First-principles data

| Compound | Symmetry | Theory | Remark | Result |
|---|---|---|---|---|
| rhombohedral MoF3 | R-3c | rev-vdW-DF2 | has imaginary modes; open d shells are described poorly without a U | minimum F-F distance 2.870 Å; closest F-Mo contact 2.053 Å |
| cubic TiF2 | Fm-3m | rev-vdW-DF2 | open d shells are described poorly without a U | minimum F-F distance 2.573 Å; closest F-Ti contact 2.229 Å |
| orthorhombic WF6 | - | rev-vdW-DF2 | has imaginary modes | minimum F-F distance 2.615 Å; closest F-W contact 1.851 Å |